{"formula": "Ba6HfSn3O14", "sg": "Amm2", "xc": "DFT (r2SCAN)", "remark": "doubtful", "orientationally averaged effective hole mass (harmonic average) [m0]": 1.502}